Simulation summary

BiFO$_{3}$Te in P2$_{1}$, monoclinic by r2SCAN+D4 => magnetic moment per atom 0.00 Bohr magnetons per atom
BHO$_{2}$ in R3, rhombohedral by r2SCAN+rVV10 => ρ$_{calc}$ 2.50 g cm⁻³, energy relative to competing phases 22 meV atom⁻¹, energy of cohesion 5.60 eV per atom; vs expt.: BHO2 (cubic, P-43n): density = 2.487 g/cm³ (single crystal)
N$_{2}$NiZr$_{2}$ in I4/mmm, tetragonal by derived from r2SCAN and from harmonic phonons (PBEsol) => harmonic heat capacity at 298 K by PBEsol, per volume 2.70 MJ/(m³·K)
WOBrF in Immm by r2SCAN+rVV10, from the optical spectrum => conduction-electron plasma energy 3.70 eV